Calculated properties

harmonic transition-state theory on RPBE//rev-vdW-DF2 predicts that CH₃N(CH₂)CH₂CN(CH)CH₃(a) → CH₃N(CH)CH₂CN(CH)CH₃(a) + H(a) on CoAl(110)-Al/Co has a log10 of the forward rate constant in s⁻¹ at 200 °C of 7.7, a log10 of the forward rate constant in s⁻¹ at 300 °C of 8.7, a log10 of the forward rate constant in s⁻¹ at 400 °C of 9.4 and a log10 of the site-normalized backward rate constant in s⁻¹ at unit coverages, 300 °C of 7.2.
harmonic transition-state theory on rev-vdW-DF2 predicts that the reaction Hf(N(CH3)2)N* → HfN* + N(CH3)2* on Hf/N-terminated HfN(100) (remark: this method missed its lab check on barriers; the program warned about an electronic state) has a log10 of the forward rate constant in s⁻¹ at 200 °C of 3.2, a log10 of the forward rate constant in s⁻¹ at 300 °C of 4.9, a log10 of the forward rate constant in s⁻¹ at 400 °C of 6.1 and a log10 of the site-normalized backward rate constant in s⁻¹ at unit coverages, 300 °C of 8.4.
harmonic transition-state theory on optB88-vdW//rev-vdW-DF2 gives the decomposition of surface-bound NH₂NH to surface-bound NH₂N and hydrogen adatom on Mo(321) (remark: the same calculation in rev-vdW-DF2 missed its lab check on barriers) a log10 of the forward rate constant in s⁻¹ at 200 °C of 5.1, a log10 of the forward rate constant in s⁻¹ at 300 °C of 6.5, a log10 of the forward rate constant in s⁻¹ at 400 °C of 7.6 and a log10 of the site-normalized backward rate constant in s⁻¹ at unit coverages, 300 °C of -0.3.
harmonic transition-state theory on rev-vdW-DF2 gives isomerization of the cyclic adsorbate cyclo[C(CCH)CCCHCH]* to ring-opened CHCC(C)CHCHC* on Ir(211) (remark: this method missed its lab check on barriers) a log10 of the forward rate constant in s⁻¹ at 200 °C of 3.5, a log10 of the forward rate constant in s⁻¹ at 300 °C of 5.2, a log10 of the forward rate constant in s⁻¹ at 400 °C of 6.4 and a log10 of the reverse rate constant in s⁻¹ at 300 °C of 1.9.